First-principles data

zinc-blende carborundum, ε_[110] = +3%, uniaxial / GW (G0W0 from PBE) / calculated band gap 1.9 eV [observed: unstrained SiC (3C, F-43m): band gap = 2.23 eV (300 K)]
GdTiO2S (P4/mmm) / MACE-MPA-0 (machine-learned potential) / elastic constant C44 14.92 GPa / Poisson's ratio (Hill average) 0.359
Cs<sub>2</sub>ZrF<sub>4</sub>Br<sub>2</sub> (P4/mmm, tetragonal), ε_[001] = +1%, uniaxial / LDA (remark: doubtful) / density of states at the Fermi level 0.414 states/eV per atom
MgZn<sub>3</sub>O<sub>4</sub> (I-42m, tetragonal), (001) in-plane biaxial strain of +0.75% / PBE / energy relative to the unstrained cell 0.396 meV/atom / mean in-plane stress, positive in tension 0.734 GPa
V<sub>2</sub>SiO<sub>5</sub> (Cmc2<sub>1</sub>, orthorhombic) / PBE+U / formation energy -2.7 eV per atom
LaGaO3 (Pm-3m), at 2 GPa / MACE-MPA-0 (machine-learned potential) / lowest optical phonon at the zone centre (negative if imaginary) 54.81 cm⁻¹
TaWC<sub>2</sub> (P4/mmm, tetragonal), (001) in-plane biaxial strain of +1.5% / PBEsol (remark: without LO-TO splitting) / highest zone-center phonon frequency 636 cm⁻¹
Al<sub>3</sub>B<sub>3</sub>N<sub>5</sub>P (Amm2, orthorhombic) / PBE / volume 11 Å³ per atom
MgGeSSe (R3m, rhombohedral) / mBJ (remark: doubtful) / mean electron effective mass 0.31 electron masses
SnSi<sub>3</sub>C<sub>2</sub>Ge<sub>2</sub> (P3m1, trigonal) / PET-MAD-S 1.6 (machine-learned potential) (remark: without LO-TO splitting) / highest zone-center phonon frequency 772 cm⁻¹
Sn<sub>2</sub>S<sub>3</sub>Se, ultrathin sheet / LDA (remark: doubtful) / ionization potential 6.1 eV
tungsten(IV) selenide, ultrathin sheet, in-plane ε<sub>xx</sub> = ε<sub>yy</sub> = +1% / GFN1-xTB (tight binding) / energy relative to the unstrained cell 2.371 meV/atom / mean in-plane stress, positive in tension 1.187 N/m
Al<sub>3</sub>As<sub>2</sub>Sb (P3m1, trigonal) / PBEsol (remark: without LO-TO splitting) / highest zone-center phonon frequency 368 cm⁻¹
Mo<sub>3</sub>Mn<sub>3</sub>Sn<sub>2</sub> (Pm, monoclinic) / r2SCAN / density of states within about 0.2 eV of the Fermi level 0.681 states/eV per atom
NbMoCSi (P3m1, trigonal), P3m1 ordering, 57% unlike pairs / r2SCAN / density of states within about 0.4 eV of the Fermi level 0.554 states/eV per atom / energy relative to the P3m1 order with 14% unlike pairs -3.796 meV/atom
AuInSi (I4mm, tetragonal) / PBE (remark: doubtful: it includes the strain energy of another functional's geometry) / formation energy 0.2 eV per atom